DFT results

1. CoHf₆Te₂ in #189: DFT (r2SCAN) number of 5d electrons per hafnium atom in filled states 3.2, normalized first moment of the occupied Hf 5d projected density of states about EF -2.24 eV, number of 3d electrons per cobalt atom in filled states 7.8, normalized first moment of the occupied Co 3d projected density of states about EF -2.13 eV, number of 5s electrons per tellurium atom in filled states 1.5, normalized first moment of the occupied Te 5s projected density of states about EF -13.61 eV
2. SnCdRbBr₆ in #163: r²SCAN+rVV10 number of 4p electrons per rubidium atom in filled states 6.0, DOS-weighted average of E − E_VBM over occupied Rb 4p states -10.50 eV, number of 4d electrons per cadmium atom in filled states 10, DOS-weighted average of E − E_VBM over occupied Cd 4d states -8.41 eV, number of 5s electrons per tin atom in filled states 1.6, DOS-weighted average of E − E_VBM over occupied Sn 5s states -6.24 eV
3. Zn₂RuY₂ in #12: DFT (r2SCAN) number of 4d electrons per yttrium atom in filled states 2.2, normalized first moment of the occupied Y 4d projected density of states about EF -1.93 eV, number of 4d electrons per ruthenium atom in filled states 7.8, normalized first moment of the occupied Ru 4d projected density of states about EF -1.87 eV, number of 3d electrons per zinc atom in filled states 9.9, normalized first moment of the occupied Zn 3d projected density of states about EF -7.30 eV
4. Sn₃PdY in #107: DFT (r2SCAN) number of 4d electrons per yttrium atom in filled states 2.0, normalized first moment of the occupied Y 4d projected density of states about EF -2.55 eV, number of 4d electrons per palladium atom in filled states 9.3, normalized first moment of the occupied Pd 4d projected density of states about EF -4.16 eV, number of 5s electrons per tin atom in filled states 1.5, normalized first moment of the occupied Sn 5s projected density of states about EF -7.61 eV